Compound & Case & Theory & Remark & log10 relative uptake rate (H-terminated Si vs. SiO2, 150 °C, lower limit) & log10 relative uptake rate (H-terminated Si vs. SiO2, 250 °C, lower limit) & log10 relative uptake rate (H-terminated Si vs. SiO2, 350 °C, lower limit) & Upper limit at 150 °C of log10(uptake rate on H-terminated Si / uptake rate on SiO2) & Upper limit at 250 °C of log10(uptake rate on H-terminated Si / uptake rate on SiO2) & Upper limit at 350 °C of log10(uptake rate on H-terminated Si / uptake rate on SiO2) \\
\hline
Si(100)-(2×1):H with one H per dimer atom versus amorphous SiO2 with 4.1 OH nm⁻² & initial uptake of HfCl4 after the inhibitor butylphosphonic acid (100 Pa; a layer with a one-molecule gap in each cell wherever it stays), precursor pressure of 10 Pa & transition-state theory on rev-vdW-DF2//r²SCAN+rVV10 (no better than guessing on published processes) & this method missed its lab check on sticking probabilities; first steps on ideal surfaces, not a film's selectivity; one patch of a glass that a learned potential made; the limits are for a further step that takes 1 s or no time; the slab has a lower form; this approach missed its lab check on selectivity; uptake on SiO2 may be too high & -19.8 & -16.8 & -14.8 & -13.5 & -11.7 & -10.5 \\